Computed values

Calculations on rhombohedral PtSe4W (No. 166) (1/1 superlattice) with SCAN yield a density of electronic states g(E) within roughly 0.4 eV on either side of the Fermi level of 0.287 states/eV per atom.
Calculations on Ta3Zn (Pm-3n) with WC yield a calculated Eg of 0.00 eV.
Calculations on trigonal ordered GaSb0.5As0.5 (No. 156) (3/3 superlattice) with r²SCAN yield a V/N of 25.8 Å3/atom.
With r²SCAN+D3(BJ)-ATM, we obtain for tetragonal Ag8Bi2InSb (No. 115) (1/1 superlattice) a calculated Eg of 0.00 eV.
Calculations on monoclinic Al3CuPt (No. 13) (2/2 superlattice) with PBEsol yield a ΔHf of -0.60 eV atom⁻¹.
Calculations on trigonal AsBiRb2Sn2 (No. 156) with r²SCAN yield a ΔHf of -0.39 eV atom⁻¹.
Calculations on tetragonal ordered Ta0.5Nb0.5Fe2Pt (No. 123) (1/1 superlattice) with vdW-DF (remark: doubtful: it includes the strain energy of another functional's geometry) yield a ΔHf of -0.22 eV atom⁻¹.
With LDA, we obtain for tetragonal CNO2Ti4 (No. 123) (1/1 superlattice) (remark: doubtful: it includes the strain energy of another functional's geometry) a ΔHf of -2.22 eV atom⁻¹.